Simulation summary

When Cs4BeP2 (R-3m) is calculated with PBE0+SOC, the GH is 6.76 GPa, the Hill-averaged Young's modulus is 17.60 GPa, the elastic tensor component C11 is 24.86 GPa, the elastic tensor component C12 is 12.05 GPa, the elastic tensor component C13 is 6.11 GPa and the elastic tensor component C33 is 34.74 GPa. We ran OFR2 on an In_Al center (next to 6 Al, 2 Ir and 5 Pd) in IrPd3Al4 (R3, #146) (1 in every 16 substituted) (remark: doubtful: it includes the strain energy of another functional's geometry) and found that its substitution energy is 1.27 eV.